According to r²SCAN+rVV10, Pu2TeCl2 (R-3m, rhombohedral) has an unsigned on-site spin magnetic moment (Pu, w/ SOC) of 5.06 μ_B.
At the r²SCAN+rVV10 level, CrSb3S8 (R-3m, rhombohedral) shows an unsigned on-site spin magnetic moment (Cr, w/ SOC) of 2.46 μ_B and a spin contribution to the total magnetic moment with SOC of 1.82 μB per formula unit.
At the r²SCAN level, NiPt2O6 (P-31m) shows an unsigned on-site spin magnetic moment (Ni, w/ SOC) of 1.74 μ_B, an unsigned on-site spin magnetic moment (Pt, w/ SOC) of 0.22 μ_B, an unsigned on-site spin magnetic moment (O, w/ SOC) of 0.24 μ_B and a spin contribution to the total magnetic moment with SOC of 3.83 μB per formula unit.
According to r²SCAN+rVV10, YUSe4 (C2/m) has an unsigned on-site spin magnetic moment (U, w/ SOC) of 1.22 μ_B.
At the r²SCAN level, NiIr3O6 (P2/m) shows an unsigned on-site spin magnetic moment (Ni, w/ SOC) of 1.57 μ_B and a spin contribution to the total magnetic moment with SOC of 1.66 μB per formula unit.
At the r²SCAN+rVV10 level, Ta2MoS6 (Cm, monoclinic) shows an unsigned on-site spin magnetic moment (Mo, w/ SOC) of 0.32 μ_B.
According to r²SCAN+rVV10, GdInI6 (C2, monoclinic) has an unsigned on-site spin magnetic moment (Gd, w/ SOC) of 6.98 μ_B and a spin contribution to the total magnetic moment with SOC of 6.98 μB per formula unit.
According to r²SCAN+U, double perovskite Ca2CoReO6 has an unsigned on-site spin magnetic moment (Co, w/ SOC) of 2.57 μ_B, an unsigned on-site spin magnetic moment (Re, w/ SOC) of 0.38 μ_B and a spin contribution to the total magnetic moment with SOC of 2.04 μB per formula unit.
According to r²SCAN, NiIrO4 (I41md) has an unsigned on-site spin magnetic moment (Ni, w/ SOC) of 1.06 μ_B and a spin contribution to the total magnetic moment with SOC of 1.01 μB per formula unit.
According to r²SCAN, Hf4FeIr3 (I4/mmm, tetragonal) has an unsigned on-site spin magnetic moment (Fe, w/ SOC) of 2.07 μ_B and a spin contribution to the total magnetic moment with SOC of 1.94 μB per formula unit.